DFT results

[r2SCAN+rVV10] a-Sb30Ga23Te47 (remark: a learned potential made the glass; this method failed its lab check; its conductivities tend to be low): Allen-Feldman thermal conductivity (100 K) = 0.140 W/(m K), Allen-Feldman thermal conductivity (150 K) = 0.145 W/(m K), Allen-Feldman thermal conductivity (200 K) = 0.148 W/(m K), Allen-Feldman thermal conductivity (250 K) = 0.149 W/(m K), Allen-Feldman thermal conductivity (400 K) = 0.150 W/(m K), Allen-Feldman thermal conductivity (500 K) = 0.150 W/(m K)
[r2SCAN+rVV10] a-As30Sb24Te26Se20 (remark: a learned potential made the glass; this method failed its lab check; its conductivities tend to be low): Allen-Feldman thermal conductivity (600 K) = 0.154 W/(m K)
[r2SCAN+rVV10] a-C52Si24N14O10 (2.413 g/cm3) (remark: a learned potential made the glass; this method failed its lab check; its conductivities tend to be low): Allen-Feldman thermal conductivity (100 K) = 0.414 W/(m K), Allen-Feldman thermal conductivity (150 K) = 0.670 W/(m K), Allen-Feldman thermal conductivity (200 K) = 0.874 W/(m K), Allen-Feldman thermal conductivity (250 K) = 1.03 W/(m K), Allen-Feldman thermal conductivity (400 K) = 1.31 W/(m K), Allen-Feldman thermal conductivity (500 K) = 1.41 W/(m K)
[r2SCAN+rVV10] amorphous 68.4SiO2-23Al2O3-8.6B2O3 (mol%) (remark: a learned potential made the glass; this method failed its lab check; its conductivities tend to be low): Allen-Feldman thermal conductivity (100 K) = 0.419 W/(m K), Allen-Feldman thermal conductivity (150 K) = 0.594 W/(m K), Allen-Feldman thermal conductivity (200 K) = 0.720 W/(m K), Allen-Feldman thermal conductivity (250 K) = 0.811 W/(m K), Allen-Feldman thermal conductivity (400 K) = 0.974 W/(m K), Allen-Feldman thermal conductivity (500 K) = 1.03 W/(m K)
[r2SCAN+rVV10] amorphous Sb19S81 (remark: a learned potential made the glass; this method failed its lab check; its conductivities tend to be low): Allen-Feldman thermal conductivity (100 K) = 0.139 W/(m K), Allen-Feldman thermal conductivity (150 K) = 0.150 W/(m K), Allen-Feldman thermal conductivity (200 K) = 0.155 W/(m K), Allen-Feldman thermal conductivity (250 K) = 0.157 W/(m K), Allen-Feldman thermal conductivity (400 K) = 0.160 W/(m K), Allen-Feldman thermal conductivity (500 K) = 0.161 W/(m K)
[r2SCAN+rVV10] a-Si0.52La0.35Al0.13O0.936N0.55 (remark: a learned potential made the glass; this method failed its lab check; its conductivities tend to be low): Allen-Feldman thermal conductivity (600 K) = 0.853 W/(m K)
[r2SCAN+rVV10] a-C53B47 (2.710 g/cm3) (remark: a learned potential made the glass; this method failed its lab check; its conductivities tend to be low): Allen-Feldman thermal conductivity (600 K) = 2.78 W/(m K)
[r2SCAN+rVV10] a-Si0.61La0.39O1.313N0.328 (remark: a learned potential made the glass; this method failed its lab check; its conductivities tend to be low): Allen-Feldman thermal conductivity (600 K) = 0.780 W/(m K)